First-principles data

| Compound | Symmetry | Case | Theory | Remark | Result |
|---|---|---|---|---|---|
| bare Co(0001) | - | ordered monolayer of the amine C6H7N (R-NH2 → RNH2*, R = phenyl), 3.81 molecules per nm², 2 per cell | rev-vdW-DF2 | not checked against measurements; uncertain by about 0.2 μB | Δμ_spin of the ferromagnetic slab (coated − uncoated) -0.2 μB per molecule |
| amorphous In-Ga-Zn oxide (In:Ga:Zn = 1:2:1) | - | O atom (bonded to 2 In and 2 Ga; 3.27 Å from the defect) at an O vacancy (charge 0; the missing O was bonded to 1 In, 2 Ga and 1 Zn; nearest metals In at 1.4 Å, Ga at 1.8 Å, Zn at 2.5 Å, Ga at 2.5 Å and Ga at 3.5 Å) | r2SCAN | not checked against measurements; a learned potential made the glass; with the core hole its sign may differ | O 1s binding energy shift without final-state effects, relative to the O average in the defect-free film 0.42 eV; initial-state ΔBE(O 1s) vs. the same atom without the defect 0.24 eV |
| gaseous SnI2⁻ | - | doublet, anion of: tin diiodide | ωB97X-D3(BJ) | - | ZPVE 0.024 eV |
| t-ZrO2 | - | substitutional Mn impurity at the Zr site (Mn(Zr)) | HSE06 | less sure for a partly filled d or f shell; the host's gap may be too narrow; this method missed its lab check | (2-/-) thermodynamic transition level above the valence band edge 2.66 eV; (2-/-) thermodynamic transition level below the conduction band edge 3.07 eV |
| W (110), bare | - | inhibitor layer of pyridine (bound by pyridine → C5H4N* + ½ H2), supercell area of 1.48 nm² | rev-vdW-DF2//r2SCAN+rVV10 | r2SCAN+rVV10 missed its lab check on layers' densities and losses | incremental reaction energy per molecule from 0 to 0.7 molecules per nm² -2.24 eV; incremental reaction energy per molecule from 0.7 to 1.3 molecules per nm² -2.21 eV; incremental reaction energy per molecule from 1.3 to 2 molecules per nm² -2.19 eV; incremental reaction energy per molecule from 2 to 2.7 molecules per nm² -1.90 eV; incremental reaction energy per molecule from 2.7 to 3.4 molecules per nm² -1.33 eV; incremental reaction energy per molecule from 3.4 to 4 molecules per nm² -0.96 eV |
| zircon-type ZrSiO4 | - | Si vacancy (V(Si)), charge -3, spin 1/2, about Cs symmetry, nucleus: Zr with 8 O at 2.06 to 2.27 Å, 2.06 Å from the atom with the most spin | PBEsol on HSE06 geometries | this charge is never the stable one; the isotropic part lacks core polarization | ⁹¹Zr anisotropic hyperfine coupling constant b (A∥ = a + 2b) -2.75 MHz |
| diamond cubic Si | Fd-3m | Ge on Si's site next to a vacancy of Si, in the lowest form on its migration path | HSE06 | a rival form or path lies close; the same calculation in r2SCAN missed its lab check | relaxation volume of the defect with charge 0 -20.4 Å3 |
| N2O adsorbed on β-Si3N4(0001) with 6.0 F and 6.0 NH per nm² | - | coverage 0.67 per nm², intact | r2SCAN+rVV10 | not checked against measurements | adsorption energy, defined as E(adsorbate/surface) − E(surface) − E(free adsorbate) -0.26 eV |
| a-In–Ga–Zn–O with cation ratio In:Ga:Zn = 2:1:2 | - | O atom (neighbours In at 2.07 Å (which has 5 O), In at 2.13 Å (5 O), In at 2.15 Å (5 O), Zn at 2.20 Å (4 O)), sample 3, generated by quenching, no defect introduced, smeared by 1 eV, energy axis anchored to the peak position measured for ZnO | r2SCAN with half a core hole | not checked against measurements; a learned potential made the glass | O K-edge absorption cross section at the 1st of 3 peaks 1.32 Mb; O K-edge XANES peak height (absolute cross section, 2nd of 3 peaks) 0.80 Mb; σ_peak (O K-edge XAS, peak 3 of 3) 0.83 Mb |
| benzene adsorbed on amorphous Si2N2O with 1.7 NH2, 3.4 OH and 3.4 NH per nm² | - | molecularly adsorbed at 0.85 per nm² | ωB97M-V//r2SCAN+rVV10 | not checked against measurements; one small patch, and a learned potential made the glass; the surface is metastable, as it has a lower form | adsorption energy, defined as E(adsorbate/surface) − E(surface) − E(free adsorbate) -0.52 eV |
| wurtzite ZnO alloyed with Be at 25% of the cation sites | - | (0001) layer biaxially strained by -1%, one Zn36Be12O48 quasirandom cell, no configurational averaging | LDA | the same calculation in r2SCAN+rVV10 missed its lab check | high-frequency dielectric constant perpendicular to the c axis 4.19; ε_zz^∞ (z ∥ c) 4.32 |
| aqueous complexation of [Ga(H2O)6]³⁺ with the dianion C3H5NO2S²⁻ yielding [Ga(C3H5NO2S)(H2O)3]⁺ plus 3 H2O | - | ligand, in any protonation state: L-cysteinate | ωB97M-V/C-PCM//B3LYP-D4 with no outer waters | the same calculation in ωB97M-V/SMD missed its lab check | lg K for complex formation at 25 °C 51.9 |